Computed values

LAK on r2SCAN geometries gives an O atom (bonded to 2 In and 1 Zn at 2.01 to 2.10 Å) in amorphous indium-zinc oxide (2:1 In:Zn) (quenched, defect-free, sample ID 4) (remark: such values missed their lab check; a learned potential made the glass) a quadrupole coupling C_Q of ¹⁷O of 4.73 MHz.